According to harmonic transition-state theory on optB88-vdW//rev-vdW-DF2, the reaction Ir(C2H4)2(acac)* → Ir(C2H4)2* + acac* on Ir(111) precovered with 23.0 B per nm² (1.61 nm² cell, acac: acetylacetonate) (remark: the same calculation in rev-vdW-DF2 missed its lab check on clean surfaces' barriers; the layer has a lower arrangement that the search missed; the barrier may be too high, as the path starts above the reactants' lowest state; the search may have missed a lower arrangement of the layer; the saddle is mainly another motion than the bond's breaking; may be too fast, as any rise to the separated fragments isn't counted) has a log10 of the rate constant of the forward reaction in s⁻¹ at 200 °C of 6.6, a log10 of the rate constant of the forward reaction in s⁻¹ at 300 °C of 7.9, a log10 of the rate constant of the forward reaction in s⁻¹ at 400 °C of 8.8 and a log10 of the reactive uptake coefficient per gas-surface collision at T = 300 °C of 0.0.
At the rev-vdW-DF2//r2SCAN+rVV10 level, the reaction Ga(CF3COO)3* → Ga vacancy + Ga(CF3COO)3(g) at a top Ga atom (originally bonded to 3 F and 2 O) on (010) surface of fluorinated β-Ga2O3, 11.6 F atoms/nm² (lateral cell area of 1.37 nm²) (remark: not checked against measurements; a state may be metastable; the surface is metastable, as it has a lower form) shows an etch product desorption energy of 4.29 eV.
According to a collision-limit estimate on ωB97M(2)//PBE0-D3(BJ), the gas-phase reaction TiCl(OMe)3 → Ti(OMe)3 + Cl (remark: not checked against measurements) has a common logarithm of an upper bound on the high-pressure-limit rate constant in s⁻¹ at 200 °C of -28.6, a common logarithm of an upper bound on the high-pressure-limit rate constant in s⁻¹ at 300 °C of -20.5 and a common logarithm of an upper bound on the high-pressure-limit rate constant in s⁻¹ at 400 °C of -14.8.
According to transition-state theory on RPBE//r2SCAN+rVV10, the reaction GaMe3 → GaMe2* + Me* (dissociative adsorption) on bare Al(111) (1.10 nm² cell) (remark: r2SCAN+rVV10 missed its lab check on barriers) has a log10(rate/s⁻¹) per free site from the gas at 1 Torr, 300 °C of -3.9 and a log10(rate/s⁻¹) per free site from the gas at 1 Torr, 400 °C of -3.2.
According to r2SCAN+rVV10, a surface Cl atom (bonded to Si; 3.3 Å above the adsorbate-free surface's top heavy atom) beside reacted ClF3 (split into Cl (on Si), 2 × F (on Si) and Cl2FSi (with Cl2Si from the slab, with no bond to the surface)) on Si(111) with a full monolayer of Cl, one bound to each top Si atom (adsorbed at a surface density of 0.87 × 10¹⁴ per cm²) (remark: other products may be lower) has a bonded Cl–Si distance of 2.01 Å.
At the r2SCAN+rVV10 level, an isolated slab with 6 metal-atom layers built from bulk P42/nmc HfO2 in the (101) orientation (indexed on a 3.6 × 3.6 × 5.2 Å cell, with 2 H2O taken up on each face, doped with 2 La for Hf and 1 O vacancy per 45 Å² cell, dopants in the outermost cation layer at the face with the lower vacuum level before doping) (remark: this method missed its lab check; includes the doped film's leaving its phase; includes a lasting rearrangement of the host; the doped film is only metastable with the dopants in the middle) shows an E_seg(La) relative to mid-slab sites (negative if the segregated site is preferred) of -0.710 eV per La.
At the HSE06 level, As on the N site next to As on the N site in wurtzite gallium mononitride (P6_3mc, no. 186) (overall spin moment 0 μB when the defect charge is +2, 1 μB when it is +1) shows a double donor level (+/2+) above E_v of 1.15 eV and a double donor level (+/2+) below E_c of 2.07 eV.
According to r2SCAN, an In atom (bonded to 6 O; 3.23 Å from the defect) at an O vacancy holding two H (charge 0; as two H on metals; the missing O was bonded to 2 In and 1 Ga; nearest metals Ga at 2.0 Å, In at 2.0 Å, In at 2.2 Å, Ga at 3.2 Å and Ga at 3.4 Å) in amorphous In-Ga-Zn oxide (In:Ga:Zn = 3:2:1) (remark: such values missed their lab check, which had only other elements; a learned potential made the glass) has a ¹¹⁵In quadrupolar coupling constant C_Q of -186 MHz and an asymmetry η_Q of the quadrupole coupling tensor of 0.64.
At the r2SCAN+rVV10//rev-vdW-DF2 level, the reaction SiH3Cl* → SiH2Cl* + H* on Si-terminated tetragonal MoSi2(112) precovered with 5.6 I per nm² (1.24 nm² cell) (remark: the same calculation in rev-vdW-DF2 missed its lab check on clean surfaces' barriers; the surface itself rearranges; the layer rearranges into a higher form than its reference, and a lower one may exist; the search may have missed a lower arrangement of the layer; it binds differently on the clean surface) shows a difference in gas-referenced transition-state energy between the covered and clean surfaces (covered − clean) of 0.92 eV.
According to optB88-vdW//rev-vdW-DF2, the cleavage of SiH3Cl* into SiH2Cl* and H* on the (100) face of Co/Si-terminated CoSi predosed with 3.2 Me-amd per square nanometre (1.56 nm² cell, Me-amd: N,N'-dimethylacetamidinate) (remark: the same calculation in rev-vdW-DF2 missed its lab check on clean surfaces' barriers; the layer has a lower arrangement that the search missed; the surface itself rearranges; the layer rearranges into a higher form than its reference, and a lower one may exist; the clean surface's cell may differ in width) has a difference in gas-referenced transition-state energy between the covered and clean surfaces (covered − clean) of 0.67 eV.
At the PBEsol level, the band of the bend of OH bonded to Si (mixed with the Si-O stretch of OH bonded to Si; motion of the slab's own bonds; 4 modes per cell) at the reacting site before the step O-H* + HfCp2Cl2 → O-Hf(C5H5)2Cl* + HCl on α-cristobalite SiO2(101) with 4.9 single silanols per nm² (1.6 nm² cell) (remark: such values missed their lab check in r2SCAN+rVV10) shows an intensity-weighted centroid of the harmonic frequencies of 992 cm-1.
According to HSE06, an O atom (bonded to 2 Si at 1.62 to 1.68 Å with an angle of 161°; 3.4 Å from the defect's centre; 1.8 Å into the amorphous SiO2 from the interface) at a Ge dangling bond (backed by two Ge and one Si) (charge -1; 0.1 Å into the Si0.25Ge0.75 from the interface) in a stack of SiO2 on fully relaxed (001) Si0.25Ge0.75 (remark: one small model of the interface; the alloy is an ordered stand-in) has a ground-state intrinsic atomic orbital (IAO) charge on the oxygen atom of -0.91 e.